Calculated properties

Task: estimate the r²SCAN result for V₅S₈ (C2/m).
Answer: mean α_L (100 K) 4.9 ×10⁻⁶ K⁻¹, mean α_L (200 K) 9.2 ×10⁻⁶ K⁻¹, mean α_L (300 K) 10.7 ×10⁻⁶ K⁻¹, mean α_L (400 K) 11.3 ×10⁻⁶ K⁻¹, mean α_L (500 K) 11.6 ×10⁻⁶ K⁻¹ and mean α_L (700 K) 11.9 ×10⁻⁶ K⁻¹

Task: estimate the r²SCAN result for Ba₄IrO₆ (R3̄c).
Answer: mean α_L (1000 K) 13.0 ×10⁻⁶ K⁻¹